{"formula": "Mo4WZrN6", "sg": "P3m1", "case": "-1.5% uniaxial strain along [1-100]", "xc": "CHGNet 0.3.0 (machine-learned potential)", "strain-induced change in total energy [meV atom⁻¹]": 1.405, "uniaxial tensile stress (negative in compression) [GPa]": -2.945}
{"formula": "ordered AlTa0.5Nb0.5S4", "sg": "C2", "case": "-3% biaxial strain in the (001) plane", "xc": "PBEsol", "strain-induced change in total energy [meV atom⁻¹]": 6.281, "average in-plane stress (tensile positive) [GPa]": -1.283}
{"formula": "Ti3Al5", "sg": "Pmmm", "case": "+1.5% biaxial strain in the (001) plane", "xc": "EAM (force field)", "strain-induced change in total energy [meV atom⁻¹]": 3.674, "average in-plane stress (tensile positive) [GPa]": 2.251}
{"formula": "SeS2", "sg": "C2", "case": "+1% biaxial strain in the (010) plane", "xc": "PET-MAD-S 1.6+D3(BJ) (machine-learned potential)", "remark": "doubtful: it relaxed to a cell whose proportions differ from the given one's by over 8%", "strain-induced change in total energy [meV atom⁻¹]": 1.274, "average in-plane stress (tensile positive) [GPa]": 0.605}
{"formula": "HfMgK2O4", "sg": "C2/m", "case": "-1% uniaxial strain along [001]", "xc": "PBE", "strain-induced change in total energy [meV atom⁻¹]": 0.645, "uniaxial tensile stress (negative in compression) [GPa]": -1.508}
{"formula": "ordered Hf0.25Zr0.75O2", "sg": "P-4m2", "case": "+1.5% biaxial strain in the (001) plane, other dimensions held", "xc": "PBE", "strain-induced change in total energy [meV atom⁻¹]": 8.403, "average in-plane stress (tensile positive) [GPa]": 7.847}
{"formula": "β-NaS", "sg": "P63/mmc", "case": "-0.5% uniaxial strain along [0001]", "xc": "PBE+D4", "strain-induced change in total energy [meV atom⁻¹]": 0.086, "uniaxial tensile stress (negative in compression) [GPa]": -0.230}
{"formula": "In6ZnGeN8", "sg": "P3m1", "case": "+1.12% shear strain between [1-100] and [0001]", "xc": "SevenNet-0 (machine-learned potential)", "strain-induced change in total energy [meV atom⁻¹]": 0.272, "τ_shear [GPa]": 0.516}
{"formula": "ordered Sn0.25Ge0.25Si0.5O2", "sg": "Cmm2", "case": "-1.6% biaxial strain in the (100) plane", "xc": "SevenNet-l3i5 (machine-learned potential)", "strain-induced change in total energy [meV atom⁻¹]": 9.535, "average in-plane stress (tensile positive) [GPa]": -10.36}
{"formula": "Cr2CN", "sg": "P-6m2", "case": "-1.5% uniaxial strain along [0001]", "xc": "SevenNet-l3i5 (machine-learned potential)", "strain-induced change in total energy [meV atom⁻¹]": 3.407, "uniaxial tensile stress (negative in compression) [GPa]": -8.262}
{"formula": "Cd4SSe2Te", "sg": "Pmm2", "case": "+2% uniaxial strain along [010], other dimensions held", "xc": "PBEsol", "strain-induced change in total energy [meV atom⁻¹]": 2.297, "uniaxial tensile stress (negative in compression) [GPa]": 1.501}
{"formula": "SnSi2C3", "sg": "I-4m2", "case": "+2.4% biaxial strain in the (001) plane", "xc": "MACE-MPA-0+D3(BJ) (machine-learned potential)", "strain-induced change in total energy [meV atom⁻¹]": 11.28, "average in-plane stress (tensile positive) [GPa]": 6.202}
{"formula": "h-BN", "case": "+3% biaxial strain in the (0001) plane, other dimensions held", "xc": "rev-vdW-DF2", "strain-induced change in total energy [meV atom⁻¹]": 49.79, "average in-plane stress (tensile positive) [GPa]": 28.11}
{"formula": "CuS", "sg": "P42/mmc", "case": "+3% biaxial strain in the (001) plane", "xc": "PET-MAD-S 1.6 (machine-learned potential)", "strain-induced change in total energy [meV atom⁻¹]": 10.06, "average in-plane stress (tensile positive) [GPa]": 2.929}
{"formula": "NiSb2Te4", "case": "freestanding sheet, +3% biaxial strain in its plane", "xc": "PBE", "remark": "doubtful", "strain-induced change in total energy [meV atom⁻¹]": 12.43}
{"formula": "GaAlAsSb", "sg": "R3m", "case": "+2.4% biaxial strain in the (0001) plane", "xc": "LDA", "strain-induced change in total energy [meV atom⁻¹]": 11.08, "average in-plane stress (tensile positive) [GPa]": 2.891}
{"formula": "In2CuGeO6", "sg": "P-6m2", "case": "+1.5% biaxial strain in the (11-20) plane", "xc": "CHGNet 0.3.0 (machine-learned potential)", "strain-induced change in total energy [meV atom⁻¹]": 0.510, "average in-plane stress (tensile positive) [GPa]": 0.776}
{"formula": "SnHgCO", "sg": "R3m", "case": "+3.6% shear strain between [1-100] and [0001]", "xc": "MACE-MPA-0 (machine-learned potential)", "strain-induced change in total energy [meV atom⁻¹]": 2.163, "τ_shear [GPa]": 1.120}
{"formula": "ordered Hf0.25Ti0.75Si", "sg": "Pmmm", "case": "+1% biaxial strain in the (010) plane, other dimensions held", "xc": "PBEsol", "remark": "doubtful", "strain-induced change in total energy [meV atom⁻¹]": 3.098}
{"formula": "ordered In0.5Ga0.5S", "case": "freestanding sheet, -1% biaxial strain in its plane", "xc": "MACE-MPA-0 (machine-learned potential)", "strain-induced change in total energy [meV atom⁻¹]": 1.637, "mean in-plane stress (σxx + σyy)/2 (negative in compression) [N/m]": -0.840}
{"formula": "ordered Hf0.5Zr0.5N", "sg": "P-6m2", "case": "-0.75% uniaxial strain along [1-100]", "xc": "PET-OMAD-S (machine-learned potential)", "strain-induced change in total energy [meV atom⁻¹]": 0.804, "uniaxial tensile stress (negative in compression) [GPa]": -2.957}
{"formula": "Sc2AlN3", "sg": "I4/mmm", "case": "+2.4% biaxial strain in the (110) plane", "xc": "PBE", "strain-induced change in total energy [meV atom⁻¹]": 14.38, "average in-plane stress (tensile positive) [GPa]": 8.686}
{"formula": "Ti2LaKO6", "sg": "P4/mmm", "case": "-1.6% biaxial strain in the (001) plane", "xc": "PET-OMat-S (machine-learned potential)", "strain-induced change in total energy [meV atom⁻¹]": 6.261, "average in-plane stress (tensile positive) [GPa]": -5.250}
{"formula": "Bi4Pb7Se13", "sg": "C2/m", "case": "+1% uniaxial strain along [100], other dimensions held", "xc": "PET-OMAD-S (machine-learned potential)", "strain-induced change in total energy [meV atom⁻¹]": 0.516, "uniaxial tensile stress (negative in compression) [GPa]": 0.568}